Mg2HfZr4 (Cmmm); DFT (r2SCAN); states at Fermi level with spin-orbit coupling 1.00 per eV per atom; cohesive energy with spin-orbit coupling 4.47 eV/atom
Ca2Ag7Al12 (P-6, no. 174); DFT (r2SCAN); states at the Fermi level 0.31 per eV per atom
In8GaSn2 (Immm, no. 71); DFT (r2SCAN); mean Bader basin volume (In) 26.5 Å³; mean Bader basin volume (Ga) 22.2 Å³; mean Bader basin volume (Sn) 29.5 Å³
LiScP2S6 (P-31c, no. 163); r2SCAN+rVV10; distance to the next valence band 0.10 eV